Computed values

With HISS, we obtain for a near-interface Ga dangling bond with three As back-bonds at HfO2/GaAs(110) (1.0 Å into the GaAs from interface 1, the upper (110) face of GaAs against HfO2, total charge +1, reaction: Ga-H + H on an anion → bare Ga + H2) (remark: one path at one site in one model; the reactants have a lower arrangement; not checked against measurements) an energy of the initial state relative to the neutral dangling bond alone, H2 in the gas and a hole at the valence edge of GaAs of -1.37 eV.